r²SCAN gives monoclinic SrWO4 (strontium tungsten oxide) (P2/c, monoclinic) a volume per atom of 14.0 Å3/atom.

PET-MAD-S 1.6 (machine-learned potential) gives tetragonal tantalum molybdenum carbide (TaMoC2) (P4/mmm, tetragonal) a volume per atom of 10.7 Å3/atom.

r²SCAN gives monoclinic Ba1 O8 P2 Se1 (C2/m, monoclinic) a volume per atom of 13.8 Å3/atom.

MACE-MPA-0 (machine-learned potential) predicts that rhombohedral vanadium indium oxide (VInO3) (R3c, rhombohedral) has a volume per atom of 11.7 Å3/atom.

PET-MAD-S 1.6 (machine-learned potential) gives rhombohedral intermetallic La4MgIn3 (R-3m, rhombohedral) a volume per atom of 31.0 Å3/atom.

PBEsol gives tetragonal intermetallic BaSc4Al5 (P4/mmm, tetragonal) a volume per atom of 21.0 Å3/atom.

r²SCAN gives hexagonal intermetallic CaNi2 (P63/mmc, hexagonal) a volume per atom of 15.1 Å3/atom.

HISS gives monoclinic intermetallic Mo2W3Al (Cm, monoclinic) a volume per atom of 15.4 Å3/atom.